compound  case  theory  remark  Cartesian IFC between the bonded atoms in the bond direction [eV/Å²]  assigned motion's contribution to the vibrational band [%]
a-InGaZnO4 (6.9 OH/nm²)  band of the antisymmetric C-H stretch of CH3 bonded to C (mixed with the antisymmetric C-H stretch of CH2 bonded to C and Zn; 3 modes per cell) at the reacting site after the step O-H* + ZnEt2 → O-ZnEt* + C2H6, simulation cell of 1.2 nm²  r2SCAN+rVV10  one small patch, and a learned potential made the glass; noisy force constants; the product may have lower forms  29.1  65